Calculated properties

## MoCo2Ni in I-4m2
SCAN+rVV10 results
calculated electronic band gap: 0.00 eV